First-principles data

Q: What does HSE give for a pair made of Ca at the Al position and C at the N position in wurtzite aluminum nitride (charge +1, spin 1/2, about Cs symmetry, nucleus: Ca with 3 N at 2.17 to 2.23 Å and 1 C at 2.31 Å, part of the defect, 2.23 Å from the atom with the most spin) (remark: this charge is never the stable one; rough, as it's sensitive to the k-mesh; the isotropic part lacks core polarization)?
A: The principal ⁴³Ca hyperfine value (smallest in size) is -8.26 MHz, the principal ⁴³Ca hyperfine value (middle in size) is -9.44 MHz and the principal ⁴³Ca hyperfine value (largest in size) is -29.9 MHz.